First-principles data

L10 PdHg, (110) surface plane, 6.3 Å film by PET-OMAD-S (machine-learned potential) => surface energy σ 0.97 J m-2
orthorhombic Ti3Sn, (001) surface plane, 9.5 Å film by PBE => surface energy σ 1.56 J m-2
Fe2Co3 intermetallic (C2/m, no. 12), (001) surface plane, 4.0 Å film by PBEsol => surface energy σ 2.94 J m-2
HfVSi (P4/nmm), (100) surface, 9.1 Å film by PBEsol => surface energy σ 2.83 J m-2
TaGe2Sb (R3m), (11-20) surface, 7.3 Å film by PET-MAD-S 1.6 (machine-learned potential) => surface energy σ 0.78 J m-2
CsKSnCl6 (cesium potassium tin chloride) (F-43m, no. 216), (110) surface plane, 11.1 Å film by PBE+D3(BJ) (remark: doubtful: it includes the strain energy of another functional's geometry) => surface energy σ 0.17 J m-2
ordered Mg0.25Zn0.75O (P3m1, no. 156), (11-20) surface plane, 8.1 Å film by PBEsol => surface energy σ 1.14 J m-2
β-iron monoboride (Pnma, no. 62), (010) surface plane, 4.4 Å film by CHGNet 0.3.0 (machine-learned potential) => surface energy σ 1.80 J m-2
ordered W0.25Mo0.75 (P4/mmm, no. 123), (110) surface plane, 6.7 Å film by PBE => surface energy σ 3.01 J m-2
alpha-beryllium oxide, (10-10) surface plane, 4.7 Å film by PBEsol => surface energy σ 1.20 J m-2
CuPt-ordered GaP0.5As0.5, (11-20) surface plane, 5.9 Å film by PBE => surface energy σ 0.68 J m-2
TaTiAl8 intermetallic (P2/m, no. 10), (110) surface plane, 10.2 Å film by CHGNet 0.3.0 (machine-learned potential) => surface energy σ 0.88 J m-2
Al2NP (P3m1), (11-20) surface, 5.2 Å film by revPBE+D3(BJ) (remark: doubtful: it includes the strain energy of another functional's geometry) => surface energy σ 1.22 J m-2
Hf2CO (R-3m, no. 166), (10-10) surface plane, 3.7 Å film by MACE-MPA-0 (machine-learned potential) => surface energy σ 2.28 J m-2
AgBiS2 (R-3m), (11-20) surface, 6.2 Å film by PBEsol => surface energy σ 0.39 J m-2
BAlN2 (Pmn21, no. 31), (010) surface plane, 5.0 Å film by PET-MAD-S 1.6 (machine-learned potential) => surface energy σ 6.00 J m-2
tungsten (W) (Im-3m, no. 229), (111) surface plane, 3.6 Å film by PBEsol => surface energy σ 3.88 J m-2; vs lab value: W (Im-3m): mean surface energy = 2.9 J/m² (crystal-vapor)
Ba2ZrS4 (barium zirconium sulfide) (I4/mmm, no. 139), (100) surface plane, 12.3 Å film by PET-MAD-S 1.6 (machine-learned potential) => surface energy σ 0.53 J m-2
Hf2ZrCN2 (P-3m1, no. 164), (10-10) surface plane, 5.6 Å film by SevenNet-l3i5 (machine-learned potential) => surface energy σ 2.56 J m-2
Ba2CuO3 (barium copper oxide) (Immm, no. 71), (010) surface plane, 8.2 Å film by PBE+D3(BJ) (remark: doubtful: it includes the strain energy of another functional's geometry) => surface energy σ 0.85 J m-2
cubic barium yttrium tantalate, (110) surface plane, 11.9 Å film by MACE-MPA-0 (machine-learned potential) => surface energy σ 1.26 J m-2
HfMoN2 (hafnium molybdenum nitride) (P-6m2, no. 187), (11-20) surface plane, 7.4 Å film by PET-OMAD-S (machine-learned potential) => surface energy σ 1.70 J m-2
MgScGaO4 (R3m), (11-20) surface, 4.9 Å film by RPBE (remark: doubtful: it includes the strain energy of another functional's geometry) => surface energy σ 1.08 J m-2
BaSrHgAs2 (barium strontium mercury arsenide) (P3m1, no. 156), (11-20) surface plane, 4.6 Å film by SevenNet-l3i5 (machine-learned potential) => surface energy σ 0.31 J m-2